Simulation summary

Mg$_4$CuAg intermetallic [P4/mmm, tetragonal] by DFT (r2SCAN) -> ab-plane electron-phonon resistivity at 300 K 4.385 uOhm cm, phonon-limited electrical resistivity ρ$_c$ at 300 K 4.891 uOhm cm, total EPC strength λ 0.217, electron mean free path at 300 K 25.81 nm
Sc2Al3Ge [R-3m] by DFT (r2SCAN) -> ab-plane electron-phonon resistivity at 300 K 16.31 uOhm cm, phonon-limited electrical resistivity ρ$_c$ at 300 K 18.99 uOhm cm, total EPC strength λ 0.153, electron mean free path at 300 K 14.12 nm
Zr$_3$PdAl$_3$Si$_2$ (zirconium palladium aluminum silicide) [P$\bar{6}$2m, hexagonal] by DFT (r2SCAN) -> ab-plane electron-phonon resistivity at 300 K 116.8 uOhm cm, phonon-limited electrical resistivity ρ$_c$ at 300 K 152.4 uOhm cm, total EPC strength λ 1.063, electron mean free path at 300 K 2.094 nm
HfTiMoNi intermetallic [P4mm, tetragonal] by DFT (r2SCAN) -> ab-plane electron-phonon resistivity at 300 K 24.56 uOhm cm, phonon-limited electrical resistivity ρ$_c$ at 300 K 32.82 uOhm cm, total EPC strength λ 0.537, electron mean free path at 300 K 4.360 nm
Ir$_2$Si$_3$ (iridium silicide) [P$\bar{3}$m1, trigonal] by DFT (r2SCAN) -> ab-plane electron-phonon resistivity at 300 K 17.40 uOhm cm, phonon-limited electrical resistivity ρ$_c$ at 300 K 49.02 uOhm cm, total EPC strength λ 0.503, electron mean free path at 300 K 9.623 nm
YAu$_2$Si$_2$ (yttrium gold silicide) [I4/mmm, tetragonal] by DFT (r2SCAN) -> ab-plane electron-phonon resistivity at 300 K 18.94 uOhm cm, phonon-limited electrical resistivity ρ$_c$ at 300 K 17.94 uOhm cm, total EPC strength λ 0.399, electron mean free path at 300 K 9.920 nm
Ti$_3$MoAl$_2$ intermetallic [P$\bar{3}$m1, trigonal] by DFT (r2SCAN) (remark: doubtful) -> ab-plane electron-phonon resistivity at 300 K 60.69 uOhm cm, phonon-limited electrical resistivity ρ$_c$ at 300 K 65.76 uOhm cm, total EPC strength λ 0.166, electron mean free path at 300 K 8.474 nm
CaPt$_3$B (calcium platinum boride) [P4mm, tetragonal] by DFT (r2SCAN) -> ab-plane electron-phonon resistivity at 300 K 18.75 uOhm cm, phonon-limited electrical resistivity ρ$_c$ at 300 K 19.04 uOhm cm, total EPC strength λ 0.402, electron mean free path at 300 K 9.273 nm
LuTiAl6 [P-6m2] by DFT (r2SCAN) -> ab-plane electron-phonon resistivity at 300 K 43.32 uOhm cm, phonon-limited electrical resistivity ρ$_c$ at 300 K 54.73 uOhm cm, total EPC strength λ 0.521, electron mean free path at 300 K 4.426 nm
Sr$_2$AuAl intermetallic [R3m, rhombohedral], constrained to the Sr$_2$PdAl lattice by DFT (r2SCAN) -> ab-plane electron-phonon resistivity at 300 K 31.95 uOhm cm, phonon-limited electrical resistivity ρ$_c$ at 300 K 101.5 uOhm cm, total EPC strength λ 0.503, electron mean free path at 300 K 4.756 nm
PtGaSi (platinum gallium silicide) [P4/nmm, tetragonal] by DFT (r2SCAN) -> ab-plane electron-phonon resistivity at 300 K 16.53 uOhm cm, phonon-limited electrical resistivity ρ$_c$ at 300 K 22.65 uOhm cm, total EPC strength λ 0.682, electron mean free path at 300 K 6.992 nm
CaAg3Ge [P4mm] by DFT (r2SCAN) -> ab-plane electron-phonon resistivity at 300 K 28.04 uOhm cm, phonon-limited electrical resistivity ρ$_c$ at 300 K 25.13 uOhm cm, total EPC strength λ 0.596, electron mean free path at 300 K 5.715 nm